Crystal; Case; Functional; Remark; Stretching force constant between Br and In (the 4 nearest In) [eV/Å²]
ZB AsIn; Br dopant on an As site, charge +2; DFT (r2SCAN); the host's gap nearly or wholly closes in this functional; 0.3